First-principles data

formula & symmetry & theory & result \\
\hline
rhombohedral Bi$_{2}$MgO$_{3}$(TeO$_{3}$) & R3, no. 146 & r²SCAN & heat of formation -1.49 eV per atom \\
tetragonal NaCaAs & P4/nmm, no. 129 & r2SCAN+rVV10 & volume 29.6 A^3/atom \\
SrY2Te3Se3 & Pmmn & r2SCAN+rVV10 & volume 27.3 A^3/atom \\
cubic Sr$_{3}$BiBr$_{3}$ & Pm-3m, no. 221 & r²SCAN & magnetic moment per atom 0.00 μB/atom \\
monoclinic Ba$_{2}$P$_{7}$Br & P2$_{1}$/m, no. 11 & r2SCAN+rVV10 & volume 25.6 A^3/atom \\
hexagonal TaWTe$_{2}$ & P-6, no. 174 & rev-vdW-DF2 & volume 27.7 A^3/atom \\
tetragonal RbMgPS$_{4}$ & I-4, no. 82 & r2SCAN+rVV10 & density 2.47 g/cc; cohesive energy per atom 3.64 eV per atom \\
rhombohedral CsMnCrBr$_{6}$ & R3, no. 146 & r2SCAN+U+rVV10 & density 4.33 g/cc; energy above the convex hull of competing phases 155 meV per atom \\